At the r2SCAN meta-GGA level, Ru substituting for Fe (site 3 of 3) in Fe3Co3Ni4 [P3m1] (11.1% Ru) shows a density of states within about 0.4 eV of the Fermi level of 0.834 states/eV per atom, a spin polarisation near the Fermi level of -59.39 %, a net spin moment of the cell of 47.98 μB and a largest spin moment on one atom of 2.900 μB.